Computed values

Formula, Symmetry, System, Functional, Remark, Result
bare (010) surface of β-Ga2O3, -, "etch step CH2F2(g) → CH2F (on 1 O) + F (on 2 Ga), with the surface's O-Ga formed (CH2F2 breaking its C-F bond), 1.37 nm² cell", transition-state theory on HSE06-D3(BJ)//r²SCAN+rVV10, "not checked against measurements; the surface is metastable, as it has a lower form", log₁₀ of the barrier-crossing rate (s⁻¹ per free site) from the gas phase at 25 °C and 1 Torr -11.0; log₁₀ of the barrier-crossing rate (s⁻¹ per free site) from the gas phase at 250 °C and 1 Torr -5.8; log₁₀ of the barrier-crossing rate (s⁻¹ per free site) from the gas phase at 600 °C and 1 Torr -2.9; log₁₀ of the surface reaction rate constant k (s⁻¹) from the adsorbed state at 25 °C -9.7; log₁₀ of the surface reaction rate constant k (s⁻¹) from the adsorbed state at 250 °C -0.2; log₁₀ of the surface reaction rate constant k (s⁻¹) from the adsorbed state at 600 °C 4.9
amorphous InGaZnO4 surface with 6.9 OH groups per nm², -, "band of the Ga-O stretch of OH bonded to two Ga (the higher in wavenumber of 2 such; one mode per cell) at the reacting site after the step O-GaMe2* + H2O → O-GaMe(OH)* + CH4 (earlier: GaMe3 binds at O-H and loses Me as CH4), 1.2 nm² cell", DFT (PBEsol), "one small patch, and a learned potential made the glass; the product may have lower forms", average bond length for the stretching mode 1.918 Å
cubic Y2O3, -, "pair made of Zr incorporated on the Y sublattice and Ca incorporated on the Y sublattice (ZrY–CaY), charge -1, spin 1/2, on the Y site with 6 O at a mean 2.28 Å and the Y site with 6 O at a mean 2.28 Å, about C1 symmetry, nucleus: Ca with 6 O at 2.35 to 2.44 Å, part of the defect, 3.57 Å from the atom with the most spin", PBEsol on HSE06 geometries, the isotropic part lacks core polarization, isotropic ⁴³Ca hyperfine coupling a -1.20 MHz; anisotropic ⁴³Ca hyperfine constant b (A∥ = a + 2b) -0.04 MHz
a-In-Ga-O (cation ratio In:Ga = 2:1), -, "O atom (bonded to 4 In; to 3 In without the defect; 3.45 Å from the defect) at interstitial H (charge -1; as a hydroxyl; nearest metals Ga at 2.4 Å, In at 2.6 Å, Ga at 2.8 Å, In at 3.0 Å and In at 3.1 Å)", r2SCAN meta-GGA, "not checked against measurements; a learned potential made the glass; metals trap two of the electrons, and in HSE06 such forms are almost never as stable as charge +1; without the cell's charged background, about 0.2 eV higher per unit of positive charge; with the core hole its sign may differ", "initial-state O 1s core-level shift (CLS) from the mean O binding energy in the defect-free film -0.13 eV; ΔE_B(O 1s, initial state) with respect to the same site in the defect-free cell 0.14 eV"
amorphous In-Ga oxide (In:Ga = 1:2), -, "Ga atom (bonded to 4 O; 3.72 Å from the defect) at an O vacancy holding two H (charge +2; as one H on metal and a hydroxyl; the missing O was bonded to 3 Ga; nearest metals Ga at 2.0 Å, Ga at 2.1 Å, Ga at 2.3 Å, Ga at 2.8 Å and Ga at 3.1 Å)", r2SCAN meta-GGA, "not checked against measurements; a learned potential made the glass; without the cell's charged background, about 0.2 eV higher per unit of positive charge; with the core hole its sign may differ", "initial-state Ga 1s core-level shift (CLS) from the mean Ga binding energy in the defect-free film 0.48 eV; ΔE_B(Ga 1s, initial state) with respect to the same site in the defect-free cell 0.34 eV"
the reaction SiH3CH3* → CH3* + SiH3* on Si-terminated TaSi2(10-12) precovered with 17.7 Ta per nm², -, 1.53 nm² cell, rev-vdW-DF2, "this method missed its lab check on clean surfaces' barriers; the layer has a lower arrangement that the search missed; the barrier may be too high, as the path starts above the reactants' lowest state", "E_a,app (from the gas-phase reactant) -2.11 eV"
m-phase ZrO2 (P21/c) containing aluminum at 3.12% and vanadium at 3.12% of all cations, -, "stress-free, one quasi-random Zr30AlVO64 cell", DFT (PBEsol), not checked against measurements, mean electronic dielectric constant 5.38
reactant complex of the gas-phase addition Nb((CH3)3CN)(N(CH3)2)3 + N2H4 → Nb((CH3)3CNH)(N(CH3)2)3(NH2NH), -, singlet, ωB97X-D3(BJ), -, "entropy minus the summed entropies of the isolated reactants, all at 1 bar and 298 K -162.3 J/(mol K); net charge of the first reactant fragment from Hirshfeld population analysis -0.15 e"
ordered Hf0.5Zr0.5O2, "Pc, #7", "pair made of C incorporated on the O sublattice and C incorporated on the O sublattice (CO–CO), polar orthorhombic phase, Hf and Zr in alternate (001) planes, charge -1, spin 1/2, on the O site with 2 Hf and 2 Zr at a mean 2.19 Å and the O site with 2 Hf and 2 Zr at a mean 2.19 Å, about C1 symmetry, nucleus: Zr with 6 O at 2.04 to 2.76 Å and 2 C at 2.17 to 2.21 Å, 2.21 Å from the atom with the most spin", HSE06 hybrid DFT, not checked against measurements; this charge is never the stable one, e²qQ/h (⁹¹Zr) 73.8 MHz; asymmetry of the EFG tensor 0.17
an O vacancy in amorphous In-Sb oxide (In:Sb = 5:1), -, mean over sites, DD-PBE0, "a learned potential made the glass; not checked against measurements; some of its traps are shallow in r2SCAN, and may ionise in a larger cell; leaves out sites that trap nothing; at some sites another trap is over 1 eV lower", "E_CBM - E(+2/0) -0.11 eV; CTL (+2/0) depth from the CBM, including any downhill hop at each charge -0.32 eV; (+2/0) level depth below E_C, both charge states fixed at one site 0.04 eV"
4H-SiC, -, "pair made of a C vacancy and vanadium incorporated on the Si sublattice, 4H polytype, charge +2, spin 1/2, on the hexagonal site of C and the quasi-cubic site of Si, about Cs symmetry, nucleus: V with 3 C at 1.93 to 2.06 Å, part of the defect and with the most spin", r²SCAN on HSE06 geometries, -, local spin population from Voronoi analysis 0.969 electrons
α-cristobalite SiO2(101) surface with 4.9 single silanol groups per nm², -, "C atom (bonded to 3 H and C; 1.4 Å above the adsorbate-free surface's top heavy atom) of intact adsorbed AlEt2Cl, coverage 0.61 per nm²", r²SCAN ΔSCF on r²SCAN+rVV10 geometries, "its lab check passed, but had no case like this", "E_B(C 1s) (adsorbate-free surface E_vac = 0, calibrated to one experimental line) 289.89 eV"
the reaction AlH3Br* → AlH3* + Br* on Al-terminated D023-ZrAl3(110), -, -, r²SCAN+rVV10//rev-vdW-DF2, the same calculation in rev-vdW-DF2 missed its lab check, E_a from the adsorbed reactant 0.15 eV
the aqueous oxidation of the Si-H bond of SiF3-H by H2O2 with NH3, -, "3 further explicit waters, etchant at 1 mol/L, its parts already together, an alternative to the lowest path found, multistep oxidation", r²SCAN-D4/SMD//B3LYP-D4, "this method missed its lab check; rough, as a constrained structure stands in for a saddle", "overall free-energy barrier ΔG‡ (25 °C, largest climb from the reactants or any earlier minimum) 26.2 kJ mol⁻¹"
amorphous In-Ga-Zn oxide (In:Ga:Zn = 1:3:6), -, "Zn atom (bonded to 4 O at 1.88 to 2.10 Å), defect-free, quenched sample 6", LAK on r²SCAN geometries, such values missed their lab check; a learned potential made the glass, ⁶⁷Zn quadrupolar coupling constant C_Q -25.4 MHz
amorphous Al2O3 on an amorphous In3GaZn2O8 substrate, -, "O vacancy with added H (charge +3; 1.2 Å into the amorphous In3GaZn2O8 from the interface; nearest its centre are H at 0.0 Å, O at 1.0 Å and O at 1.9 Å) in a stack", PBEsol on HSE06 geometries, atoms' shifts narrowly missed their lab check; one small model of the interface; includes a wider rearrangement of the stack; atoms move off their sites; the passivant doesn't stay bonded at the defect, "defect-induced O 1s core-level binding-energy shift without final-state effects, for an individual atom 1.0 Å from the defect centre 1.77 eV; defect-induced O 1s core-level binding-energy shift without final-state effects, for an individual atom 1.9 Å from the defect centre 0.37 eV; defect-induced Al 2p core-level binding-energy shift without final-state effects, for an individual atom 2.4 Å from the defect centre 1.70 eV; defect-induced In 3d core-level binding-energy shift without final-state effects, for an individual atom 2.7 Å from the defect centre 0.69 eV; defect-induced Zn 2p core-level binding-energy shift without final-state effects, for an individual atom 2.7 Å from the defect centre 0.43 eV; defect-induced O 1s core-level binding-energy shift without final-state effects, for an individual atom 2.8 Å from the defect centre 0.91 eV"
argutite (GeO2), -, "Ca incorporated on the Ge sublattice (CaGe), with the pure elements as reservoirs", r²SCAN with HSE06 band edges, not checked against measurements, formation energy ΔE_f with the Fermi level at the center of the bandgap 1.72 eV; thermodynamically stable charge state at E_F = E_VBM + E_g/2 -2 e
Nb(OH)3F2···H2O precursor complex on the gas-phase protolysis pathway to Nb(OH)4F + HF, -, singlet, ωB97X-D3(BJ), -, "entropy minus the summed entropies of the isolated reactants, all at 1 bar and 298 K -132.8 J/(mol K); net charge of the first reactant fragment from Hirshfeld population analysis -0.17 e"
freestanding monolayer h-BN with adsorbed Mo(CO)6, -, "coverage 0.74 per nm², intact", r²SCAN+rVV10, -, nearest nonbonded approach of adsorbate O to surface B 3.22 Å
pristine aluminum (111) substrate, -, "surface Al atom (bonded to 10 Al, and to Zn of the adsorbate; 2.3 Å below the adsorbate-free surface's top heavy atom) beside the adsorbed product of the step ZnEt* → Zn* + Et* (earlier: ZnEt2 dissociates at its bond to Et), coverage 0.91 per nm²", r²SCAN ΔSCF on r²SCAN+rVV10 geometries, "its lab check passed, but had no case like this; the product may have lower forms", "Al 2p3/2 BE (vs. E_F, one-point calibration to experiment) 72.61 eV; Al 2p3/2 chemical shift referenced to the substrate's own Al 2p3/2 line -0.04 eV; initial-state contribution to the Al 2p3/2 core-level shift relative to the substrate peak -0.06 eV; Al 2p3/2 final-state shift vs. the substrate line 0.02 eV"
pristine tungsten (110) substrate, -, "Cl atom (in Cl3W; bonded to W, and to 2 W of the surface) of the adsorbed product of the step WCl4* → WCl3* + Cl* (earlier: WCl5 dissociates at its bond to Cl), coverage 0.88 per nm²", r²SCAN+rVV10, the product may have lower forms, d_Cl-W 2.55 Å; shortest Cl(adsorbate)–W(surface) bond length 2.56 Å; d_max(Cl–W_surf) 2.65 Å; height above the topmost non-hydrogen atom of the adsorbate-free surface 2.2 Å
"In-Ga-Zn oxide (amorphous, 2:3:1 metal atomic ratio)", -, "Zn atom (bonded to 4 O; 3.94 Å from the defect) at an O vacancy holding one H (charge +1; as H on metal; the missing O was bonded to 3 In and 1 Ga; nearest metals In at 2.3 Å, In at 2.4 Å, Ga at 2.4 Å, In at 2.5 Å and Ga at 2.8 Å)", r2SCAN meta-GGA, such values missed their lab check; a learned potential made the glass, ⁶⁷Zn quadrupolar coupling constant C_Q 22.0 MHz; asymmetry η_Q of the quadrupole coupling tensor 0.50
"aqueous cleavage of the Si-Si bond of SiHF-Si on an edge of a ten-atom silicon cage capped with H, as on a (100) face (a cluster model of silicon), by water (helped by H3PO4)", -, "3 further explicit waters, etchant at 1 mol/L, associative path", ωB97M-V/SMD//B3LYP-D4, this method missed its lab check, "relative electronic energy of the pre-reactive complex (separated reactants set to zero) -42.0 kJ mol⁻¹; electronic energy change from the isolated reactants to the first TS (silicon–oxygen bond formation and hydrogen transfer) 20.5 kJ mol⁻¹; relative electronic energy of the first intermediate (adduct, separated reactants = 0) 4.6 kJ mol⁻¹; electronic energy of TS2 (Si–Si bond cleavage) relative to separated reactants 25.0 kJ mol⁻¹; electronic energy of the second intermediate (bond cleaved, new group on the central atom) relative to the separated reactants 27.6 kJ mol⁻¹; ΔE(TS3) vs. separated reactants (3 H transfers) 41.5 kJ mol⁻¹"
m-HfO2(001)/a-SiO2 heterostructure, -, O atom (bonded to 1 Si at 1.62 Å and 1 Hf at 1.97 Å with an angle of 105°; 3.2 Å from the defect's centre; 0.4 Å into the amorphous SiO2 from the interface) at an O vacancy with 2 Al in place of 2 Hf beside it (charge -2; 1.3 Å into the monoclinic HfO2 from the interface) in a stack, r²SCAN ΔSCF on HSE06 geometries, atoms' shifts narrowly missed their lab check; one small model of the interface; includes a wider rearrangement of the stack; includes this model's interface dipole, O 1s BE shift vs. the mean BE inside defect-free m-HfO2 -1.16 eV